First-principles data

Crystal & Space group & Theory & Result & lab value \\
\hline
Fe$_{8}$MnSb$_{7}$Ta$_{7}$Te & F-43m, cubic & r²SCAN & calculated density 11.03 g cm⁻³; formation energy with respect to competing phases 86 meV per atom; atomization energy per atom 4.98 eV per atom & - \\
AsLiO$_{3}$ & R3c, rhombohedral & r²SCAN & calculated density 5.04 g cm⁻³; formation energy with respect to competing phases 148 meV per atom; atomization energy per atom 4.14 eV per atom & AsLiO3 (C2/c): density = 3.66 g/cm³ (single crystal, pycnometry) \\
Bi$_{5}$Ir$_{6}$S$_{2}$ & R-3m, rhombohedral & r²SCAN & calculated density 13.39 g cm⁻³; formation energy with respect to competing phases 293 meV per atom; atomization energy per atom 4.51 eV per atom; total DOS at the Fermi energy 0.43 per eV per atom & - \\
Al$_{2}$C & R-3m, rhombohedral & r2SCAN+D4 & calculated density 2.78 g cm⁻³; formation energy with respect to competing phases 150 meV per atom; total DOS at the Fermi energy 0.16 per eV per atom & - \\
GaVO4 & P-1 & r²SCAN & calculated density 4.08 g cm⁻³; formation energy with respect to competing phases -20 meV per atom; atomization energy per atom 5.48 eV per atom & - \\
C$_{7}$MgSi$_{7}$ & P3m1, trigonal & r²SCAN & calculated density 3.17 g cm⁻³; formation energy with respect to competing phases 32 meV per atom; atomization energy per atom 6.09 eV per atom & - \\
ordered Sn$_{0.5}$Si$_{0.5}$O$_{2}$ & I4$_{1}$/amd, tetragonal & r²SCAN & calculated density 5.52 g cm⁻³; formation energy with respect to competing phases 147 meV per atom; atomization energy per atom 5.51 eV per atom & - \\
Ba$_{3}$OSi & R-3c, rhombohedral & r²SCAN & calculated density 4.91 g cm⁻³; formation energy with respect to competing phases -23 meV per atom; atomization energy per atom 4.12 eV per atom & - \\
N$_{3}$Ti$_{4}$ & I4/mmm, tetragonal & r²SCAN & calculated density 5.15 g cm⁻³; formation energy with respect to competing phases 43 meV per atom; atomization energy per atom 6.45 eV per atom; total DOS at the Fermi energy 0.52 per eV per atom & - \\
NiAs-type PtSn & P63/mmc & r²SCAN & calculated density 12.84 g cm⁻³; formation energy with respect to competing phases -84 meV per atom; atomization energy per atom 5.08 eV per atom; total DOS at the Fermi energy 0.34 per eV per atom & density = 13.18 g/cm³ (niggliite, nickeline group) \\
MoSi$_{4}$Ti & P4/mmm, tetragonal & r²SCAN & calculated density 5.19 g cm⁻³; formation energy with respect to competing phases 102 meV per atom; atomization energy per atom 5.24 eV per atom; total DOS at the Fermi energy 0.29 per eV per atom & - \\
AsKRb & R-3m, rhombohedral & r²SCAN & calculated density 3.09 g cm⁻³; formation energy with respect to competing phases 22 meV per atom; atomization energy per atom 1.96 eV per atom & - \\
GaSiPSe & R3m & r2SCAN+rVV10 & calculated density 3.85 g cm⁻³; formation energy with respect to competing phases 58 meV per atom; atomization energy per atom 3.91 eV per atom & - \\
Bi$_{2}$O$_{7}$Pb$_{2}$ & Cc, monoclinic & r²SCAN & calculated density 9.05 g cm⁻³; formation energy with respect to competing phases 64 meV per atom; atomization energy per atom 3.80 eV per atom & - \\
F$_{4}$SnSr & P4/nmm, tetragonal & r²SCAN & calculated density 4.91 g cm⁻³; formation energy with respect to competing phases 27 meV per atom; atomization energy per atom 4.74 eV per atom & - \\
AlN$_{3}$O$_{3}$Si$_{3}$ & Amm2, orthorhombic & r²SCAN & calculated density 3.11 g cm⁻³; atomization energy per atom 6.11 eV per atom & - \\
In$_{3}$S$_{4}$ & Cmmm, orthorhombic & r²SCAN & calculated density 4.93 g cm⁻³; formation energy with respect to competing phases 43 meV per atom; atomization energy per atom 3.41 eV per atom; total DOS at the Fermi energy 0.13 per eV per atom & - \\
Co$_{4}$FeLiO$_{8}$ & F-43m, cubic & r2SCAN+U & calculated density 5.47 g cm⁻³; formation energy with respect to competing phases -14 meV per atom & - \\
Ni2AlSi3 & R3m & r²SCAN & calculated density 4.78 g cm⁻³; formation energy with respect to competing phases -15 meV per atom; atomization energy per atom 4.96 eV per atom; total DOS at the Fermi energy 0.16 per eV per atom & - \\
BiCrO$_{3}$ & P-1, triclinic & r2SCAN+U & calculated density 7.50 g cm⁻³; formation energy with respect to competing phases -6 meV per atom & BiCrO3 (perovskite, C2/c): density = 8.715 g/cm³ (from unit-cell volume) \\
Y4Cu2O7 & C2/m & r2SCAN+U & calculated density 5.00 g cm⁻³; formation energy with respect to competing phases 83 meV per atom & - \\
Br$_{6}$H$_{8}$Mg$_{2}$O$_{8}$Zn$_{3}$ & P-1, triclinic & r2SCAN+rVV10 & calculated density 3.71 g cm⁻³; formation energy with respect to competing phases -17 meV per atom; atomization energy per atom 3.52 eV per atom & - \\
AsBiSb$_{2}$ & Cm, monoclinic & r2SCAN+rVV10 & calculated density 7.24 g cm⁻³; atomization energy per atom 2.78 eV per atom; total DOS at the Fermi energy 0.076 per eV per atom & - \\
CsCuO$_{2}$ & Cmcm, orthorhombic & r2SCAN+U & calculated density 4.33 g cm⁻³; formation energy with respect to competing phases -30 meV per atom & - \\